Simulation summary

C₂H₁₂Cl₂N₈O₁₀Sr (space group P1̄) | r²SCAN+rVV10 | heat of formation: -0.45 eV/atom
CaMg3 (space group Fm-3m) | DFT (r2SCAN) | heat of formation: -0.05 eV/atom
AuHfLaAs₃ (space group P2₁/m) | DFT (r2SCAN) | heat of formation: -0.99 eV/atom
AuPtTe₄ (space group C2/m) | r²SCAN+rVV10 | heat of formation: -0.24 eV/atom
NpRb₂Cl₂F₄ (space group C2/m) | r²SCAN+rVV10 | heat of formation: -3.12 eV/atom
Ba(BF4)2 (space group R-3m) | DFT (r2SCAN) | heat of formation: -3.49 eV/atom
Hf3TiRu2 (space group P4/mmm) | DFT (r2SCAN) | heat of formation: -0.55 eV/atom
Au₄Ag₃Mg (space group I4/mmm) | DFT (r2SCAN) | heat of formation: -0.22 eV/atom
NaLi2CuS2 (space group Ibam) | DFT (r2SCAN) | heat of formation: -1.12 eV/atom
ordered Y₂BiSb₀.₅As₀.₅ (space group P2/m) | r²SCAN+rVV10 | heat of formation: -1.35 eV/atom
SiOCl₂ (space group P1̄) | r²SCAN+rVV10 | heat of formation: -2.05 eV/atom
Sr₈Sb₅I (space group I4̄) | r²SCAN+rVV10 | heat of formation: -1.38 eV/atom
Ca3MgZn4 (space group P4/mmm) | DFT (r2SCAN) | heat of formation: -0.18 eV/atom
Al₇Ni₂Sr₃ (space group R3̄m) | DFT (r2SCAN) | heat of formation: -0.34 eV/atom
Sn₈In₃Sr₃ (space group Immm) | DFT (r2SCAN) | heat of formation: -0.29 eV/atom
MgAg14Ge (space group Amm2) | DFT (r2SCAN) | heat of formation: 0.00 eV/atom
Cu₃ErPb₂Sr₂O₈ (space group P4/mmm) | r²SCAN+U | heat of formation: -2.00 eV/atom
C14H16N2O2S (space group P-1) | r²SCAN+rVV10 | heat of formation: -0.17 eV/atom
Ir₄LaGe₂ (space group P4₂/mnm) | DFT (r2SCAN) | heat of formation: -0.59 eV/atom
Zn₅Au₆Pd (space group Cmmm) | DFT (r2SCAN) | heat of formation: -0.24 eV/atom
BaSrH2F6 (space group C2/c) | DFT (r2SCAN) | heat of formation: -3.20 eV/atom
ordered Mg₇In₀.₅Al₀.₅ (space group P4/mmm) | DFT (r2SCAN) | heat of formation: -0.01 eV/atom
K4NiPd3O8 (space group C2/m) | r²SCAN+U | heat of formation: -1.11 eV/atom
Sn₄ZnCo₂ (space group R3̄m) | DFT (r2SCAN) | heat of formation: 0.05 eV/atom
Ba2SrPd2 (space group Immm) | DFT (r2SCAN) | heat of formation: -0.46 eV/atom
VRh₂Ge (space group I4/mmm) | DFT (r2SCAN) | heat of formation: -0.54 eV/atom
Ga₄IrSc (space group Cmcm) | DFT (r2SCAN) | heat of formation: -0.56 eV/atom
Fe₃O₂F₂ (space group Pmma) | r²SCAN+U | heat of formation: -1.85 eV/atom
Y5Rh2Te (space group I4/mcm) | DFT (r2SCAN) | heat of formation: -0.87 eV/atom
Ru₄Zr₃P₄ (space group Immm) | DFT (r2SCAN) | heat of formation: -1.08 eV/atom
MnLaSrN₄ (space group P2₁/m) | DFT (r2SCAN) | heat of formation: -0.91 eV/atom
ordered NiGa₀.₇₅Al₀.₂₅ (space group P4/mmm) | DFT (r2SCAN) | heat of formation: -0.44 eV/atom